Simulation summary

rhombohedral WTiAg₂O₆ [R3] by r²SCAN -> calculated smallest valence-to-conduction band gap at the same k-point 2.454 eV
monoclinic Nb₂Li₃S₁₁ [C2/c] by PET-OMAD-S (machine-learned potential) -> lowest optical phonon frequency at Γ (imaginary shown as negative) 21.94 1/cm
orthorhombic Ru₂Co₃Mo₃ [Pmm2] by SevenNet-l3i5 (machine-learned potential) -> atomic volume 13.7 Å^3/atom
trigonal RhC₆N₆H₃ [P3̄1m], on the lattice of CoC6N6H3 by revTPSS -> calculated bandgap energy 6.02 eV